With transition-state theory on r2SCAN+rVV10, we obtain for one Cu ad-atom on Cu(100), θ_O = 1/4 (remark: not checked against measurements; the added element's arrangement is assumed) a Γ_hop per path in the easiest direction at 25 °C of 0.32 s⁻¹, a Γ_hop per path in the easiest direction at 100 °C of 140 s⁻¹, a Γ_hop per path in the easiest direction at 250 °C of 140000 s⁻¹ and a Γ_hop per path in the easiest direction at 400 °C of 6.4e+06 s⁻¹.